Formula  Symmetry  System  Method  Remark  Result
PtZr3  Pm-3n, cubic  on the lattice of Ti3Pt  r2SCAN meta-GGA  -  electron-phonon interaction constant lambda 0.980; electron mean free path λ (300 K) 2.440 nm
Ba3CoN2O  P4/mmm, tetragonal  -  SevenNet-0 (machine-learned potential)  -  isotropic shear modulus μ (Hill approximation) 18.54 GPa; Young's modulus (Voigt–Reuss–Hill average) 49.31 GPa; C11 71.66 GPa; C12 36.23 GPa; C13 33.55 GPa; C33 86.13 GPa
Sr2AsCl  R-3m  +1% biaxial strain in the (0001) plane  DFT (PBEsol)  -  average volume per atom 30.4 A^3/atom
Mo2GaC  R3m  -  DFT (PBEsol)  -  lowest ω_opt(Γ) (< 0 if imaginary) 117.7 cm-1
Mg2ScY3  P4/mmm, tetragonal  -  DFT (PBEsol)  -  DOS near E_F (about ±0.2 eV) 1.455 states/eV per atom; isotropic shear modulus μ (Hill approximation) 20.50 GPa; Young's modulus (Voigt–Reuss–Hill average) 53.14 GPa; C11 63.19 GPa; C12 33.01 GPa; C13 39.45 GPa
KF3  R-3m  -  PET-MAD-S 1.6 (machine-learned potential)  -  formation enthalpy -1.58 eV per atom
Al2Mg3Se6  R3, rhombohedral  -  PET-OMat-S (machine-learned potential)  -  isotropic shear modulus μ (Hill approximation) 17.55 GPa; Young's modulus (Voigt–Reuss–Hill average) 45.10 GPa; C11 60.45 GPa; C12 27.35 GPa; C13 18.09 GPa; C33 66.37 GPa
HfNb5S12TaZr  P1, triclinic  -  DFT-LDA  doubtful: it includes the strain energy of another functional's geometry  formation enthalpy -1.24 eV per atom
BaF6Pb  R-3m, rhombohedral  -  r2SCAN meta-GGA  -  formation enthalpy -2.95 eV per atom
CHf2N3Ta2  P3m1, trigonal  -  HISS  -  calculated band gap 0.00 eV
zinc-blende GaSb  F-43m  -  DFT (PBEsol)  -  average volume per atom 28.5 A^3/atom
Mg3O2S2Zn  Pmm2, orthorhombic  -  r2SCAN meta-GGA  doubtful  hole effective mass m_h* harmonically averaged over directions 0.572 m0
In2O6SnSr  R-3, rhombohedral  -  r2SCAN meta-GGA  -  calculated band gap 2.94 eV
Br6CsSbZn  P312, trigonal  -  HSE06 hybrid DFT  -  calculated band gap 3.73 eV
Al3Co2Ti  P4/mmm, tetragonal  -  r2SCAN meta-GGA  -  DOS near E_F (about ±0.4 eV) 0.542 states/eV per atom; highest Γ-point phonon frequency of the simulation cell 407.2 cm-1
NbSi6TiV  Fmm2, orthorhombic  -  PET-OMAD-S (machine-learned potential)  -  average volume per atom 13.7 A^3/atom
MgS2TeZn2  Imm2, orthorhombic  -1.6% uniaxial strain along [100]  DD-r2SCANH  -  calculated minimum vertical band gap 2.619 eV
MgTaIrZn  F-43m  -  PET-OMAD-S (machine-learned potential)  -  isotropic shear modulus μ (Hill approximation) 55.72 GPa; Young's modulus (Voigt–Reuss–Hill average) 151.0 GPa; C11 204.2 GPa; C12 157.9 GPa; C44 98.94 GPa; isotropic Poisson ratio (VRH) 0.355
SrPbV2O8  P-3  -  rSCAN  -  calculated band gap 2.84 eV
LaScTa2O8  C2  -3% biaxial strain in the (100) plane  RS-DDH  -  calculated band gap 5.80 eV
AlCuTe2  P-4m2, tetragonal  -  r2SCAN meta-GGA  -  formation enthalpy -0.42 eV per atom
Ca2SeTe  P4/mmm, tetragonal  -  r2SCAN meta-GGA  -  formation enthalpy -2.08 eV per atom
LaPdAu2  R3m  -  r2SCAN meta-GGA  without LO-TO splitting  highest phonon wavenumber at q = 0 (without LO–TO splitting) 162 cm-1
AgCdHfZr  P4mm, tetragonal  -  r2SCAN+SOC  -  DOS near E_F (about ±0.2 eV) 0.370 states/eV per atom; average band velocity magnitude at E_F 5.174 10⁵ m/s
Mo4SSe5Te2  P1, triclinic  -  HSE06+D3(BJ)  -  average volume per atom 19.7 A^3/atom
CuPt4  I4/m, tetragonal  -  DFT (PBEsol)  -  average volume per atom 14.4 A^3/atom
Bi2GaInS2  Cm, monoclinic  +3.38% shear strain between [001] and [010]  HSEsol+SOC  -  calculated minimum vertical band gap 0.422 eV
Al2FePt  P4/mmm, tetragonal  -  HSE06 hybrid DFT  -  bulk modulus B_0 207 GPa
AlInP2  C2/m, monoclinic  -  DFT (PBEsol)  -  DOS near E_F (about ±0.4 eV) 0.429 states/eV per atom
Bi2CaO6  P-31m, trigonal  -0.5% biaxial strain in the (0001) plane  DSH  -  calculated band gap 4.07 eV
AgAl2Cu5  P4/mmm, tetragonal  -  EAM (force field)  -  isotropic shear modulus μ (Hill approximation) 27.45 GPa; Young's modulus (Voigt–Reuss–Hill average) 76.00 GPa; C11 136.1 GPa; C12 93.36 GPa; C13 102.8 GPa; C33 116.6 GPa
corundum-type In2O3  R-3c, rhombohedral  +1.5% biaxial strain in the (11-20) plane  PET-OMAD-S+D3(BJ) (machine-learned potential)  -  E(ε) − E(0) 4.005 meV atom⁻¹; mean in-plane normal stress in the tension-positive convention 3.326 GPa